First-principles data

crystal  symmetry  system  method  remark  result
TaTi2Si3C6  P3m1  -  PBEsol  -  elastic stiffness c44 34.93 GPa; VRH Poisson's ratio 0.336; polycrystalline longitudinal sound velocity 7.581 km/s; v$_{t}$ (polycrystal) 3.767 km/s; Debye temperature (elastic) 553.6 K
K2NiF4-type barium orthostannate  -  +1% uniaxial strain along [110]  HSE06  -  calculated band gap E$_{g}$ 4.3 eV
GaB2N2P  I-4m2  +1.2% biaxial strain in the (001) plane  PET-OMat-S (machine-learned potential)  without LO-TO splitting  highest optical phonon frequency at Γ 875 cm⁻¹
Co$_{2}$AsPO$_{8}$  P$\bar{1}$  -  HSE06+D3(BJ)  -  CBM effective mass 1.13 mₑ
Y$_{2}$ScInO  P4/mmm  -  PBEsol  -  elastic stiffness c33 168.3 GPa; elastic stiffness c44 63.69 GPa; VRH Poisson's ratio 0.252; polycrystalline longitudinal sound velocity 5.324 km/s; v$_{t}$ (polycrystal) 3.065 km/s; Debye temperature (elastic) 374.8 K
SnSeTe  P$\bar{3}$m1  +3% biaxial strain in the (0001) plane  rVV10  without LO-TO splitting  highest optical phonon frequency at Γ 138 cm⁻¹
InSbTe$_{4}$  C2/m  -  PBEsol  -  E$_{form}$ -0.1 eV/atom
BaSr3Ge2Se8  Pm  -  PBEsol  -  harmonic mean of the directional hole effective masses 0.364 mₑ; maximum phonon frequency at Γ (simulation cell) 289.9 cm⁻¹